Simulation summary

Calculations on an isolated sheet of ordered WSe1.5Te0.5 with GGA-PBEsol (remark: doubtful) yield an electron affinity of 3.35 eV.
Calculations on an isolated sheet of ordered SnS1.25Se0.75 with PW91 yield a calculated electronic band gap of 0.94 eV.
Calculations on CoPtPd2Si4 (No. 6) with PET-OMat-S (machine-learned potential) yield a Voigt–Reuss–Hill shear modulus of 65.37 GPa and a VRH Young's modulus of 172.6 GPa.
With MACE-MPA-0 (machine-learned potential), we obtain for CdHgPBr (No. 25) a volume per atom of 31.0 Å³ per atom.
With rev-vdW-DF2, we obtain for PbGe2SnTe5 (P3m1) a D(E) averaged from about 0.2 eV below to about 0.2 eV above E_F of 0.517 states/eV per atom.
With MACE-MPA-0 (machine-learned potential), we obtain for Mg2ZnSSe2 (No. 119) a lowest optical phonon frequency at Γ (imaginary shown as negative) of 67.18 cm⁻¹.
With SCAN, we obtain for SrMg2As2 (No. 164) a formation enthalpy of -1.12 eV per atom.
With PET-OMAD-S (machine-learned potential), we obtain for Hf6CN5 (No. 12) a bulk modulus of 261 GPa.
Calculations on Ge5Si7 (No. 156) with GGA-PBE yield a bulk modulus of 77 GPa.
Calculations on ZrNbN2 (No. 123) (+3.6% isotropic strain within the (001) plane) with MACE-MPA-0 (machine-learned potential) (remark: without LO-TO splitting) yield a highest-frequency Γ mode without LO–TO splitting of 419 cm⁻¹.
With GGA-PBE, we obtain for HfWTi2O8 (No. 47) a formation enthalpy of -2.81 eV per atom.
Calculations on LaAlRu (Imma) (+2.25% biaxial strain in the (001) plane) with PET-MAD-S 1.6 (machine-learned potential) yield an energy relative to the unstrained structure of 9.832 meV/atom and a half-trace of the in-plane stress tensor (compression negative) of 3.373 GPa.